Calculations on Al3Te5Tl in Cm, #8 with HSE06 yield a computed band gap of 1.1 eV.